Computed values

LaBiRu2O6 [Imm2], neutral vacancy on the O sublattice (site 3 of 3), 30 atoms per supercell, pure elements as reference
functional: r2SCAN meta-GGA
E_f: 3.4 eV

ordered Sn0.5Ge0.25Si0.25 [P-3m1]
functional: MACE-MPA-0 (machine-learned potential)
B_0: 50 GPa

SrCa4Au2 [P21/m]
functional: MACE-MPA-0 (machine-learned potential)
lowest zone-center optical phonon frequency (negative if imaginary): 16.20 cm⁻¹

AgInSn3 [C2/m], (100) surface, 9.2 Å film
functional: HSE06 hybrid DFT
remark: doubtful
near-Fermi-level density of states (DOS, window half-width ≈ 0.2 eV): 0.324 states/eV per atom

AgCu2 [I4/mmm], neutral Ag-on-Cu antisite, 27-atom cell
functional: DFT-LDA
near-Fermi-level density of states (DOS, window half-width ≈ 0.4 eV): 0.276 states/eV per atom

Hf2MnRh [P4/mmm], Mn-site Fe, 1 in every 8 substituted
functional: r²SCAN+rVV10
substitution energy E_sub: 0.1 eV

A15-type V3Ge, vanadium-site Mo, 8.33% Mo-doped
functional: DFT (PBEsol)
near-Fermi-level density of states (DOS, window half-width ≈ 0.4 eV): 1.187 states/eV per atom

ZrTi2PdNi3P4 [Pm]
functional: SevenNet-l3i5 (machine-learned potential)
ΔE_f: -1.0 eV/atom